DFT results

[HSE06 hybrid DFT] NaOsWO6 (R3): calculated band gap = 0.0 eV
[r2SCAN meta-GGA] ordered Sr0.4Ca0.6O (Pmmn): calculated band gap = 3.9 eV